Calculated properties

Crystal; System; Theory; Closest C(ads)–Rh(surf) contact [angstrom]; C–C bond distance in the adsorbate [angstrom]; Length of the C–H bond in the adsorbed state [angstrom]
CHC on CH3C-precovered Rh(111) (6.0 CH3C/nm²); cell cross-section 1.01 nm^2; rev-vdW-DF2; 1.95; 1.39; 1.10